We ran r2SCAN meta-GGA on Cl substituting for Al at the Σ5 (310)[001] symmetric tilt grain boundary in NiAl with the CsCl structure (most stable site, one solute atom per 0.78 nm²) and found that its minimum Cl-Ni distance from the solute is 2.20 angstrom, its minimum Cl-Al distance from the solute is 2.31 angstrom and its Cl solute Voronoi volume is 14.9 Å³.